Computed values

tetragonal Cu2CaSr2Bi2O8 (space group I4/mmm) | PBE+D3(BJ) | a: 3.724 Å | c-axis lattice parameter: 30.97 Å | D_calc: 6.869 g/cm³ | mean nearest-neighbor separation: 2.154 Å | shortest Bi–X distance (X in the first shell): 2.054 Å | longest Bi bond length in the first coordination shell: 2.054 Å [lab value: a = 3.817, c = 30.6 Å (2212 tetragonal, oxygen content 8+delta), density 6.4 g/cm³ (2212)]
IrPdNi2Si4 (space group Pm), +2% biaxial strain in the (010) plane, other dimensions held | PBEsol | calculated band gap Eg: 0.0 eV
orthorhombic HgSnSeTe (space group Pmm2), +3% uniaxial strain along [010] | rSCAN | electronic density of states near the Fermi level (within about 0.2 eV): 0.192 states/eV per atom | mean Fermi velocity ⟨vF⟩: 6.881 10⁵ m/s | strain energy: 6.280 meV atom⁻¹ | σ (uniaxial, tension positive): 2.257 GPa
beta-AlGaO3, +3% uniaxial strain along [010], other dimensions held | MACE-MPA-0+D3(BJ) (machine-learned potential) | strain energy: 9.618 meV atom⁻¹ | σ (uniaxial, tension positive): 9.824 GPa
monoclinic Si4GeSn3 (space group P2) | revPBE | electronic density of states near the Fermi level (within about 0.2 eV): 0.021 states/eV per atom
rhombohedral RuLaBa2Se6 (space group R-3), at 1.5 GPa | PBE | a: 7.692 Å | c-axis lattice parameter: 16.88 Å | D_calc: 5.694 g/cm³ | mean nearest-neighbor separation: 2.693 Å | first-shell ⟨d⟩ at the Se site: 2.501 Å
trigonal AgSbOTe (space group P3m1) | revPBE+D3(BJ) | electronic density of states near the Fermi level (within about 0.4 eV): 0.406 states/eV per atom
δ2-molybdenum mononitride | MACE-MPA-0 (machine-learned potential) (remark: without LO-TO splitting) | highest optical phonon frequency at Γ: 374 cm⁻¹